| Formula | Symmetry | System | Theory | Remark | Result |
|---|---|---|---|---|---|
| amorphous InGaZnO4 (cooled at 270 K/ps) | - | O atom (neighbours Ga at 1.88 Å (which has 4 O), Zn at 1.98 Å (4 O), In at 2.11 Å (5 O)), defect-free, quenched sample 7 | HSE06 ΔSCF on r2SCAN geometries | not checked against measurements; a learned potential made the glass | oxygen 1s core-level binding energy minus its mean value in the film without defects -0.06 eV |
| α-cristobalite SiO2(101) surface with 4.9 single silanol groups per nm² | - | O atom (in C4H10AlO4; bonded to C and Al; accepting an H bond from O) of the adsorbed product of the step O-AlMe(OiPr)* + O3 → O-AlMe(OCMe2-OOOH)* (earlier: AlMe2(OiPr) monomer binds at O-H and loses Me as CH4), adsorbed at an areal density of 0.61/nm² | r2SCAN ΔSCF on r2SCAN+rVV10 geometries | not checked against measurements; the product may have lower forms | BE(O 1s) − BE(O 1s of O bonded to C and Al in AlMe2(OiPr) gas) 0.23 eV; initial-state part of the O 1s shift (relative to O bonded to C and Al in gaseous AlMe2(OiPr)) 0.85 eV; final-state (screening) part of the O 1s shift (relative to O bonded to C and Al in gaseous AlMe2(OiPr)) -0.62 eV |
| amorphous multicomponent oxide with In, Ga and Zn cations in a mole ratio of 1:1:2 | - | O atom (neighbours Zn at 1.83 Å (which has 3 O), Ga at 1.85 Å (4 O), Zn at 1.95 Å (5 O); 3.5 Å from the defect) at an O vacancy holding one H (charge +1; as H on metal; the missing O was bonded to 1 Ga and 2 Zn; nearest metals Ga at 1.8 Å, Zn at 2.0 Å, Zn at 2.5 Å, Zn at 3.5 Å and Zn at 3.7 Å) | HSE06 ΔSCF on r2SCAN geometries | not checked against measurements; a learned potential made the glass; without the cell's charged background, about 0.2 eV higher per unit of positive charge | oxygen 1s core-level binding energy minus its mean value in the film without defects -0.16 eV |
| amorphous HfO2 on amorphous InGaZnO4 | - | O atom (bonded to 1 H at 0.99 Å and 3 Hf at 2.13 to 2.67 Å; bonded to the added H; 2.6 Å into the amorphous HfO2 from the interface) at interstitial H (charge +1; 1.7 Å into the amorphous HfO2 from the interface) in a stack | r2SCAN ΔSCF on HSE06 geometries | atoms' shifts narrowly missed their lab check; one small model of the interface | ΔBE (O 1s, same atom, with defect minus without) 1.64 eV |
| monoclinic ZrO2 | P21/c | vacancy of Zr, charge -4, atom: O with 2 Zr at 1.93 to 2.02 Å, 2.2 Å from the defect | r2SCAN ΔSCF | such values missed their lab check | O 1s binding energy shift with respect to the corresponding site in the pristine bulk -1.48 eV; ΔEB(O 1s) relative to the perfect-crystal O site average -1.70 eV; initial-state contribution to the O 1s core-level shift relative to the same site in the perfect crystal -1.35 eV; final-state relaxation contribution to the O 1s BE shift from the perfect-lattice value at the same site -0.13 eV |
| La-doped HfO2/SiO2 on Si(001) | - | O atom (bonded to 2 Si at 1.63 to 1.67 Å with an angle of 135°; 3.5 Å from the defect's centre; 0.9 Å into the amorphous SiO2 from the Si/SiO2 interface at the channel's lower face) at a Si dangling bond (backed by three Si) (charge 0; spin moment 1 μB; 0.7 Å into the Si from the Si/SiO2 interface at the channel's lower face) in a stack | r2SCAN ΔSCF on HSE06 geometries | atoms' shifts narrowly missed their lab check; one small model of the interface; the mean of any spin-split line | ΔBE (O 1s, same atom, with defect minus without) -0.02 eV |
| Al2O3/Al0.25Ga0.75N(0001) | - | O atom (bonded to 2 Al at 1.70 to 1.73 Å with an angle of 133°; 1.5 Å from the defect's centre; 4.9 Å into the amorphous Al2O3 from the interface at the Ga face (0001) of Al0.25Ga0.75N) at an O vacancy (charge +1; spin moment 1 μB; 4.8 Å into the amorphous Al2O3 from the interface at the Ga face (0001) of Al0.25Ga0.75N) in a stack | r2SCAN ΔSCF on HSE06 geometries | atoms' shifts narrowly missed their lab check; one small model of the interface; the glass has partly ordered; the mean of any spin-split line; atoms move off their sites | ΔBE (O 1s, same atom, with defect minus without) 0.70 eV |
| (001)Si/SiO2 structure (model no. 4) | - | O atom (bonded to 2 Si at 1.62 to 1.66 Å with an angle of 132°; 3.5 Å from the defect's centre; 1.2 Å into the amorphous SiO2 from the interface) at a Si dangling bond (backed by three Si, a model of the Pb1 centre) (charge -1; 0.5 Å into the Si from the interface) in a stack | PBEsol ΔSCF on HSE06 geometries | atoms' shifts narrowly missed their lab check; one small model of the interface | ΔBE (O 1s, same atom, with defect minus without) -0.60 eV; initial-state component of the O 1s CLS vs. the same atom in the defect-free cell -0.58 eV; final-state contribution to the O 1s core-level shift relative to the same atom without the defect -0.02 eV |
| bare NiSi(010), in the setting Pnma, whose b is the shortest axis | - | O atom (bonded to O, and to Si of the surface; one of 2 alike) of intact adsorbed O3, coverage 0.89 per nm² | RPBE ΔSCF on r2SCAN+rVV10 geometries | not checked against measurements; the thin slab distorts; the surface is metastable, as it has a lower form; at best metastable, as a reacted form is lower | O 1s binding energy shift relative to O bonded to O in gas-phase O3, after adding the work function of the adsorbate-free surface -5.77 eV |
| amorphous multicomponent oxide with In, Ga and Zn cations in a mole ratio of 2:1:1 | - | O atom (neighbours Ga at 1.80 Å (which has 4 O), In at 2.05 Å (6 O), In at 2.16 Å (6 O); 2.2 Å from the defect) at an O vacancy (charge +2; the missing O was bonded to 1 In and 2 Ga; nearest metals Ga at 2.3 Å, In at 2.5 Å, Ga at 2.6 Å, In at 3.1 Å and In at 3.6 Å) | r2SCAN ΔSCF | not checked against measurements; a learned potential made the glass; without the cell's charged background, about 0.2 eV higher per unit of positive charge | oxygen 1s core-level binding energy minus its mean value in the film without defects -0.15 eV |
| bare Co(0001) | - | O atom (bonded to H and C, and to Co of the surface) of intact adsorbed iPrOH, coverage 1.19 per nm² | RPBE ΔSCF on r2SCAN+rVV10 geometries | not checked against measurements; the hole is probably overscreened in this small cell | core-level O 1s binding-energy shift (relative to O bonded to H and C in gaseous iPrOH, after adding the adsorbate-free surface's work function) -0.92 eV |
| amorphous Al2O3 on amorphous InGa3Zn2O8 | - | O atom (bonded to 1 H at 0.96 Å, 1 Ga at 1.85 Å and 1 Zn at 2.16 Å; bonded to the added H; 0.8 Å into the amorphous InGa3Zn2O8 from the interface) at interstitial H (charge +1; 0.7 Å into the amorphous InGa3Zn2O8 from the interface) in a stack | r2SCAN ΔSCF on HSE06 geometries | atoms' shifts narrowly missed their lab check; one small model of the interface; includes a wider rearrangement of the stack | ΔBE (O 1s, same atom, with defect minus without) 1.54 eV |
| amorphous Al2O3 on cubic bixbyite In2O3(001) | - | O atom (bonded to 3 Al at 1.78 to 2.06 Å; 2.2 Å from the defect's centre; 5.4 Å into the amorphous Al2O3 from the interface) at interstitial H (charge +1; 4.2 Å into the amorphous Al2O3 from the interface) in a stack | HSE06 ΔSCF | atoms' shifts narrowly missed their lab check; one small model of the interface; includes a wider rearrangement of the stack | ΔBE (O 1s, same atom, with defect minus without) 0.78 eV |
| rutile TiO2 | - | oxygen–titanium divacancy, charge -2, atom: O with 3 Ti at 1.77 to 2.05 Å, 4.0 Å from the defect | HSE06 ΔSCF on r2SCAN geometries | such values missed their lab check | binding-energy shift of the O 1s photoemission peak from its position in the defect-free material 0.60 eV |
| hydroxylated m-HfO2(-111) slab with 2.3 singly coordinated and 2.3 bridge-bonded OH groups per nm² of surface | - | O atom (bonded to H and C; donating an H bond to O) of intact adsorbed acetic acid, adsorbed at an areal density of 0.76/nm² | r2SCAN ΔSCF on r2SCAN+rVV10 geometries | not checked against measurements; at best metastable, as a reacted form is lower | O 1s core-electron binding energy shift (ΔCEBE) relative to the O with bonded neighbours H and C in AcOH vapour -1.88 eV; initial-state part of the O 1s shift (relative to O bonded to H and C in gaseous AcOH) -0.10 eV; final-state (screening) part of the O 1s shift (relative to O bonded to H and C in gaseous AcOH) -1.78 eV |
| amorphous In-Ga-Zn oxide (In:Ga:Zn = 3:2:1) | - | O atom (neighbours Ga at 1.81 Å (which has 4 O), In at 2.14 Å (6 O), In at 2.16 Å (4 O); 2.74 Å from the defect) at an O vacancy holding two H (charge 0; as two H on metals; the missing O was bonded to 2 In, 1 Ga and 1 Zn; nearest metals Zn at 1.9 Å, Ga at 2.1 Å, In at 2.5 Å, In at 3.1 Å and In at 3.6 Å) | r2SCAN ΔSCF | not checked against measurements; a learned potential made the glass | oxygen 1s core-level binding energy minus its mean value in the film without defects -0.50 eV |